tetragonal TiTa4W5 (110) [P4/mmm, #123], 4.5 Å thick film by r²SCAN+SOC (remark: doubtful) → density of states within about 0.2 eV of the Fermi level 1.405 states/eV per atom
monoclinic Pb2HgS3 (100) [C2/m, #12], 12.0 Å thick film by PET-OMAD-S (machine-learned potential) → surface energy 0.30 J/m²
ilmenite-type zinc metatitanate [R-3, #148], Mo_{Ti}, sublattice concentration 1/8 by r²SCAN+rVV10 (remark: doubtful: the run may have ended in a false, metastable or unconverged electronic or spin state) → largest spin moment on one atom 1.133 μB
hexagonal RuPb8 [P-62m, #189] by r2SCAN meta-GGA → density of states within about 0.4 eV of the Fermi level 0.519 states/eV per atom, shear modulus (Hill average) 8.99 GPa, Young's modulus (Hill average) 25.28 GPa, elastic constant C11 51.52 GPa, elastic constant C12 38.12 GPa, elastic constant C13 41.15 GPa
monoclinic CdSn2O2Br2 [C2/m, #12], 2D sheet, 1-layer-thick film by r²SCAN+rVV10 → computed band gap 2.85 eV
monoclinic SnFBr [P2_1/m, #11] by HSE06 hybrid DFT → computed smallest direct gap 3.588 eV
hexagonal Sr3PtIn3Sn2 [P-62m, #189] by DFT (PBEsol) → energy of formation -0.64 eV per atom
trigonal GaAl3N2P2 (11-20) [P3m1, #156], 7.0 Å thick film by GAM → computed band gap 1.67 eV
hexagonal Hf5Ge3 [P6_3/mcm, #193], Sb_{Ge}, sublattice concentration 1/12 by r2SCAN meta-GGA → substitution energy 0.75 eV
hexagonal Mo4GaGeC2 (11-20) [P-6m2, #187], 4.6 Å thick film by r2SCAN meta-GGA → computed band gap 0.00 eV
monoclinic Sb2AsSe2 [C2/m, #12] by r²SCAN+D3(BJ) (remark: doubtful: the gap is so narrow that the bands may be crossed or inverted) → computed band gap 0.09 eV
cubic MgScZrIr (110) [F-43m, #216], 14.1 Å thick film by r2SCAN meta-GGA (remark: doubtful: the cells may differ in a second way, such as a distortion that only some of them made, so their differences needn't come from the stated change) → surface energy 1.00 J/m²
monoclinic Sb6S4Te5 [C2/m, #12] by rVV10 → energy of formation -0.18 eV per atom
monoclinic Sc5HfN4 [C2/m, #12] by MACE-MPA-0 (machine-learned potential) → shear modulus (Hill average) 91.61 GPa, Young's modulus (Hill average) 222.9 GPa, Poisson's ratio (Hill average) 0.217, longitudinal speed of sound in a polycrystal 6.837 km/s, transverse speed of sound in a polycrystal 4.111 km/s, elastic Debye temperature 560.7 K
Zr6FeSn2 [P-62m] by r2SCAN meta-GGA (remark: doubtful: the average over energy may be far from the value at the Fermi level itself, and can even change the other way) → density of states within about 0.4 eV of the Fermi level 0.968 states/eV per atom
tetragonal LaCu2BiO2Se2 [P4mm, #99], In_{Bi}, sublattice concentration 1/4 by DFT-LDA (remark: doubtful: it includes the strain energy of another functional's geometry) → substitution energy -0.07 eV